Computed values

short-circuited stack of SrO-terminated SrRuO3(001) bottom electrode, tetragonal P4mm BaTiO3 (001) film and Pt(001) top electrode, film 17 cation planes thick, TiO2-terminated, cubic perovskite SrRuO3 and fcc Pt both strained to fit the film, abrupt interfaces and a single domain, polarized downward | spin-polarized r2SCAN+rVV10 on geometries relaxed without spin (remark: the same calculation in HSE06 missed its lab check; sensitive to spin; a band edge is near the Fermi level in r2SCAN+rVV10, so carriers may spill into the film) | electron barrier (interface that the polarization points away from) 0.38 eV | electron barrier (interface that the polarization points toward) 0.12 eV | hole barrier (interface that the polarization points away from) 1.84 eV | hole barrier (interface that the polarization points toward) 2.10 eV
a shorted capacitor of wurtzite AlN (0001) between Pt(111) electrodes, 8 cation planes thick, fcc Pt strained to fit the film, abrupt single-domain model, with 1 N removed and 1 O added for each outermost cation at its top interface, polarized away from the top interface | RPBE on r2SCAN+rVV10 geometries (remark: the same calculation in HSE06 missed its lab check; an electrode reconstructed) | electron barrier (interface that the polarization points away from) 2.41 eV | electron barrier (interface that the polarization points toward) 3.03 eV | hole barrier (interface that the polarization points away from) 1.96 eV | hole barrier (interface that the polarization points toward) 1.34 eV